B3LYP-D4/C-PCM gives the second transition state in the aqueous oxidation of the Si-Si bond of SiH2-SiH2 in the ring SiH2(SiH2)4 (a cluster model of amorphous silicon) by peracetic acid (3 further explicit waters, etchant at 1 mol/L, multistep oxidation; at this point: Si-O forms, Si-Si breaks, O-O breaks and H transfer) a Si–Si distance to the leaving group of 2.413 Å and a magnitude of the imaginary vibrational frequency of 467 1/cm.
RPBE//r2SCAN+rVV10 gives the etch step (*Ge)3Ge(OCH3) + HF(g) → (*Ge)2GeF(OCH3) + *GeH (HF breaking the Ge-Ge back bond) on Ge(111), with one H on each top Ge atom (1.25 nm² cell) (remark: not checked against measurements) an adsorption energy before reaction (negative if bound) of -0.30 eV and a ΔE from the separated reactants to the product of 0.74 eV.
harmonic transition-state theory on rev-vdW-DF2 gives the reaction CH2CH* → CH2C* + H* on Al/Cu-terminated η2-CuAl(001) (axes b < c < a) (remark: this method missed its lab check on barriers) a log10 k_fwd (s⁻¹) at 200 °C of -0.7, a log10 k_fwd (s⁻¹) at 300 °C of 1.8, a log10 k_fwd (s⁻¹) at 400 °C of 3.5 and a log10 of the reverse rate coefficient in s⁻¹ per surface site at 300 °C, for unit coverages of the reacting species of 5.4.
PBEsol on rescaled r2SCAN geometries predicts that an isolated [2-1-10] wire in vacuum, 0.85 nm in diameter, of Ni-Al compound Ni2Al3 in No. 164 (modeled as a periodic Al10Ni7 cell of 17 atoms) (remark: not checked against measurements) has an E − E_bulk per atom (0 K, μ of excess atoms set to that of metallic Ni) of 0.867 eV/atom and a surface energy per nominal area at 0 K (excess atoms referenced to Ni metal) of 2.20 J/m2.
HSE06 on r2SCAN geometries gives an O atom (bonded to 1 In and 2 Ga; 3.22 Å from the defect) at an O vacancy (charge +2; the missing O was bonded to 2 In and 2 Zn; nearest metals In at 1.8 Å, Zn at 2.0 Å, Zn at 2.3 Å, In at 3.0 Å and Ga at 3.3 Å) in amorphous oxide with a metal composition of In:Ga:Zn = 2:3:1 (remark: such values missed their lab check; a learned potential made the glass) an electric quadrupole coupling constant C_Q of the O-17 nucleus of 5.68 MHz.
DD-RSH-CAM predicts that a beryllium atom occupying a cerium lattice site (Be_Ce) in ceria (cerium dioxide) in No. 225 (remark: r2SCAN misplaces the host's 4f levels) has a charge-state transition level (+2/-2) referenced to the VBM of 2.17 eV and a charge-state transition level (+2/-2) under the CBM of 2.96 eV.
optB86b-vdW on r2SCAN geometries predicts that a vanadium atom occupying a molybdenum lattice site in molybdenum mononitride in No. 62 (rich limits from the elemental reference phases or the onset of spontaneous vacancy formation, neglecting secondary compound phases) (remark: not checked against measurements; the perfect host can distort, which makes this less sure) has a V impurity formation energy in the Mo-rich limit, referenced to bulk V of -1.26 eV and a V impurity formation energy in the N-rich limit, referenced to bulk V of -2.34 eV.
r2SCAN with a full core hole gives an O atom (neighbours Ga at 1.75 Å (which has 3 O), In at 2.15 Å (5 O), In at 2.26 Å (7 O); 2.79 Å from the defect) at an O vacancy (charge +2; the missing O was bonded to 2 Ga; nearest metals Ga at 2.2 Å, Ga at 2.7 Å, Ga at 2.9 Å, In at 3.4 Å and In at 3.5 Å) in amorphous In-Ga oxide (In:Ga = 1:2) (1 eV broadening, energy scale calibrated to ZnO's measured peak) (remark: such values missed their lab check; a learned potential made the glass) an oxygen K-edge photoabsorption onset (defined by σ reaching 0.25 Mb) of 530.68 eV, a centre of gravity of the oxygen K-edge X-ray absorption spectrum over 528–548 eV of 538.53 eV, an E_peak (O K-edge XAS, peak 1 of 5) of 532.3 eV, an O K-edge photoabsorption peak location (no. 2 of 5) of 534.0 eV, an energy of the 3rd of 5 peaks in the O K-edge XAS spectrum of 537.3 eV and a 4th peak energy in O K-XANES (of 5 peaks) of 540.1 eV.
HSE06 on r2SCAN geometries predicts that an In atom (neighbours O at 2.11, 2.15, 2.15 and 2.27 Å; H at 1.83 Å; nearest metal Zn at 3.12 Å; 1.83 Å from the defect) at an O vacancy holding one H (charge +1; as H on metal; the missing O was bonded to 3 In; nearest metals In at 2.0 Å, In at 2.3 Å, In at 2.3 Å, Zn at 3.0 Å and In at 3.4 Å) in amorphous indium-zinc oxide (5:1 In:Zn) (remark: such values missed their lab check, which had only other elements; a learned potential made the glass) has a C_Q (e²qQ/h) of ¹¹⁵In of -182 MHz and an asymmetry parameter of the nuclear quadrupole interaction of 0.71.
DFT (PBEsol) gives the band of the Hf-N stretch of N bonded to two C and Hf (mixed with the skeletal bend at N bonded to two C and Hf; symmetric N-C stretch of CH3 bonded to N; one mode per cell) at the reacting site before the step O-Hf(C5H5)(NMe2)(OH)* + H2O → O-Hf(C5H5)(OH)2* + HNMe2 (earlier: HfCp(NMe2)3 binds at O-H and loses NMe2 as HNMe2, then H2O replaces the grafted group's NMe2 with OH, releasing HNMe2) on α-cristobalite SiO2(101) with a single-silanol density of 4.9 nm⁻² (in-plane cell area of 1.6 nm²) (remark: such values missed their lab check in r2SCAN+rVV10) an ω_harm of 530 1/cm.
RPBE on rescaled r2SCAN geometries gives one additional C atom incorporated in an amorphous Ta50Si20N30 matrix (averaged over supercells, no ZPE correction) (remark: not checked against measurements; a cell of the glass isn't fully settled; the settled glass's own saddles weren't calculated, which makes the barrier unsure; a most stable site has a host atom moved to another place, and a lower one may have been missed; for H in metallic glasses such barriers are mostly above the measured ones; a learned potential made the glass) a diffusion activation energy ED of 2.48 eV.
a mean-field microkinetic model on optB88-vdW//rev-vdW-DF2 (worse than guessing on published processes) gives thermal ALD of NiAl on Al-terminated NiAl(100) from Ni(iPr-amd)2, then Al(CH3)3 (doses: 10 Pa for 2 s then 100 Pa for 10 s, with 5 s purges, iPr-amd: N,N'-diisopropylacetamidinate) (remark: this model missed its lab check; the model has no sink for the precursor's carbon, so any that stays limits growth; no growth of NiAl, with solid C favoured; that may be false, as this functional puts deposition too far uphill) a net growth per cycle (GPC) of Al at 200 °C of 0.0061 atoms/nm² and a net growth per cycle (GPC) of Ni at 200 °C of 0.0060 atoms/nm².